First-principles data

At the DFT (r2SCAN) level, C on O's site next to Ge on Ga's site in β-Ga2O3 in C2/m (charge -1, at a 4-fold site of O and a 4-fold site of Ga, Cs symmetry, local vibrational mode: the only one, mainly a stretch of Ge-C) shows a mode kinetic energy fraction on the defect C of 0.89 and a kinetic energy fraction of the mode localized on a Ge neighbor at 1.81 Å from the defect C of 0.05.

At the DFT (r2SCAN) level, C_Si-Sn_Si in α-quartz silica (charge 0, C1 symmetry, local vibrational mode: the 3rd highest of 5, in a phonon gap) (remark: the structure may be metastable in r2SCAN) shows a mode kinetic energy fraction on the defect C of 0.50, a squared amplitude of the normalised mass-weighted eigenvector on one O atom at a distance of 1.41 Å from the defect C of 0.16, a fraction of the mode's kinetic energy on a nearby O atom of 0.07, a squared amplitude of the normalised mass-weighted eigenvector on one O atom at a distance of 1.39 Å from the defect C of 0.04 and a vibration angle of the defect's C atom with respect to the c-axis of 69 deg.

According to DFT (r2SCAN), C_Si-P_Si in 4H-silicon carbide (4H polytype, charge +1, C1 symmetry, local vibrational mode: the 5th highest of 7, mostly of atoms other than the defect's C and P, in a phonon gap) has a proportion of the vibrational mode's kinetic energy localised on the carbon neighbour with the greater share among the 2 at 1.68 Å from the defect's carbon of 0.16, a modal kinetic energy fraction (one C at 1.67 Å from the defect C) of 0.12, a modal kinetic energy fraction (one C at 1.72 Å from the defect C) of 0.12, a kinetic energy fraction of the mode localized on a C neighbor at 1.84 Å from the defect P of 0.11, a kinetic energy fraction of the mode localized on a C neighbor at 1.81 Å from the defect P of 0.07 and a mode kinetic energy fraction on the defect C of 0.06.

At the DFT (r2SCAN) level, C_O-Si_Hf in monoclinic hafnium oxide (charge +4, at a 3-fold site of O, C1 symmetry, local vibrational mode: the highest of 3, mainly a stretch of O-C) shows a mode kinetic energy fraction on the defect C of 0.63 and a squared amplitude of the normalised mass-weighted eigenvector on one O atom at a distance of 1.26 Å from the defect C of 0.36.

According to DFT (r2SCAN), Ge_Ga-Hᵢ in gallium nitride (GaN) (charge 0, Cs symmetry, local vibrational mode: the highest of 3, mainly a stretch of Ge-H) has a mode kinetic energy fraction on the defect H of 0.98 and a vibration angle of the defect's H atom with respect to the c-axis of 72 deg.

At the DFT (r2SCAN) level, C on Si's site in β-Si3N4 in P63/m (charge -2, C1 symmetry, local vibrational mode: the highest of 2 found about its light atoms, mainly a stretch of N-C, in a phonon gap) (remark: the defect has a further local mode, which wasn't calculated) shows a squared amplitude of the normalised mass-weighted eigenvector on one N atom at a distance of 1.53 Å from the defect C of 0.28, a mode kinetic energy fraction on the defect C of 0.13, a fraction of the mode's kinetic energy on a nearby N atom of 0.06, a mode kinetic energy fraction on N at 1.51 Å from the defect C atom (higher value of 2 such neighbors) of 0.04 and a KE(N)/KE(mode) for N at 1.51 Å from defect C (lower ratio of 2 such atoms) of 0.04.

According to DFT (r2SCAN), Ti_Zr-Oᵢ in monoclinic zirconia in P2₁/c (charge 0, C1 symmetry, local vibrational mode: the only one, mainly a stretch of O-O) (remark: the structure may be metastable in r2SCAN) has a mode kinetic energy fraction on the defect O of 0.50 and a mode kinetic energy fraction on O at 1.47 Å from the defect's O of 0.49.

At the DFT (r2SCAN) level, C_Al-Va_Al in α-alumina in R3̄c (charge -2, C3 symmetry, local vibrational mode: the highest of 2, 2-fold degenerate) shows a mode kinetic energy fraction on the defect C of 0.74, a KE(O)/KE(mode) for O at 1.29 Å from defect C (maximum over 3 such atoms) of 0.08, a fraction of the mode's kinetic energy on an O atom 1.29 Å from the defect's C (2nd largest fraction among 3 such atoms) of 0.08 and a fractional contribution to the mode's kinetic energy from the 3rd largest contributor of 3 oxygen atoms 1.29 Å from the defect's carbon of 0.08.

At the DFT (r2SCAN) level, Hᵢ-Oᵢ in silicon (Si) (charge -1, Cs symmetry, local vibrational mode: the highest of 5, mainly a stretch of Si-H) shows a mode kinetic energy fraction on the defect H of 0.98, a kinetic energy fraction of the mode localized on a Si neighbor at 1.63 Å from the defect H of 0.02 and an angular deviation from ⟨111⟩ of the motion of the hydrogen atom in the defect of 0 deg.

At the DFT (r2SCAN) level, P_Si-Hᵢ in hafnon (hafnium silicate) (charge 0, Cs symmetry, local vibrational mode: the 6th highest of 6, in a phonon gap) shows a squared amplitude of the normalised mass-weighted eigenvector on one O atom at a distance of 1.63 Å from the defect P of 0.42, a squared amplitude of the normalised mass-weighted eigenvector on one O atom at a distance of 1.67 Å from the defect P of 0.25, a mode kinetic energy fraction on the defect P of 0.15, a mode kinetic energy fraction on O at 1.61 Å from the defect P atom (higher value of 2 such neighbors) of 0.03 and a KE(O)/KE(mode) for O at 1.61 Å from defect P (lower ratio of 2 such atoms) of 0.03.

According to DFT (r2SCAN), interstitial N in bixbyite In2O3 in Ia-3 (charge 0, C1 symmetry, local vibrational mode: the highest of 3, mainly a stretch of O-N) has a mode kinetic energy fraction on the defect N of 0.50, a squared amplitude of the normalised mass-weighted eigenvector on one O atom at a distance of 1.35 Å from the defect N of 0.50 and an angular deviation from ⟨110⟩ of the motion of the nitrogen atom in the defect of 13 deg.

According to DFT (r2SCAN), Na_Zn-Hᵢ in zinc-blende ZnS in F4̄3m (charge 0, C3v symmetry, local vibrational mode: the 5th highest of 8, 2-fold degenerate, in a phonon gap) has a mode kinetic energy fraction on the defect Na of 0.29, a KE(S)/KE(mode) for S at 2.53 Å from defect Na (maximum over 3 such atoms) of 0.14, a fraction of the mode's kinetic energy on an S atom 2.53 Å from the defect's Na (2nd largest fraction among 3 such atoms) of 0.14, a fractional contribution to the mode's kinetic energy from the 3rd largest contributor of 3 sulfur atoms 2.53 Å from the defect's sodium of 0.14, a mode KE fraction on one Zn at 2.81 Å from defect Na (max. of 3 values) of 0.04 and a fraction of the mode's kinetic energy on a Zn atom 2.81 Å from the defect's Na atom (2nd largest fraction among 3 such atoms) of 0.04.